Task: estimate the r2SCAN result for an O atom (bonded to 1 In, 1 Ga and 2 Zn; to 2 In and 2 Zn without the defect; 2.28 Å from the defect) at an O vacancy holding one H (charge -1; as H on metal; the missing O was bonded to 2 Ga and 1 Zn; nearest metals Zn at 1.5 Å, Ga at 1.7 Å, Ga at 2.1 Å, In at 3.3 Å and In at 3.8 Å) in low-density a-InGaZnO4 model with ρ = 5.24 g·cm⁻³ (remark: such values missed their lab check; a learned potential made the glass; metals trap two of the electrons, and in HSE06 such forms are almost never as stable as charge +1; the sign means little, as η is near 1).
Answer: ¹⁷O QCC (C_Q) -2.60 MHz and EFG asymmetry parameter η 1